Simulation summary

second transition state in the aqueous cleavage of the Si-N bond of Si(NHSiH3)2F-NHSiH3 (a cluster model of silicon nitride) by acetic acid, 3 further explicit waters, etchant at 1 mol/L, associative path; at this point: Si-N breaks / ωB97M-V/SMD//B3LYP-D4 / Si-N Wiberg bond order (bond to the leaving group) 0.15 / intrinsic atomic orbital charge on the central Si 1.85 e / intrinsic atomic orbital charge on the leaving N -1.00 e
second transition state in the aqueous cleavage of the Si-N bond of Si(NHSiH3)(NH2)2-NH2 (a cluster model of silicon nitride) by HO2⁻ (keeping its O-O bond), 3 further explicit waters, etchant at 1 mol/L, associative path; at this point: H transfer / ωB97M-V/SMD//B3LYP-D4 / Si-N Wiberg bond order (bond to the leaving group) 0.53 / intrinsic atomic orbital charge on the central Si 1.70 e / intrinsic atomic orbital charge on the leaving N -0.89 e
aqueous HF + SiF₃-NHSiH₃ (nitride cluster model), fourth transition state of Si-N bond cleavage, 4 further explicit waters, etchant at 1 mol/L, associative path; at this point: Si-N breaks and H transfer / ωB97M-V/SMD//B3LYP-D4 / Si-N Wiberg bond order (bond to the leaving group) 0.04 / intrinsic atomic orbital charge on the central Si 2.04 e / intrinsic atomic orbital charge on the leaving N -1.02 e
third transition state (TS3) in the aqueous hydrolysis of the Si-N bond of the SiF₃-NHSi(OH)₃ cluster model of silicon nitride, 3 further explicit waters, in pure water, associative path; at this point: H transfer / ωB97M-V/SMD//B3LYP-D4 / Si-N Wiberg bond order (bond to the leaving group) 0.61 / intrinsic atomic orbital charge on the central Si 1.99 e / intrinsic atomic orbital charge on the leaving N -1.11 e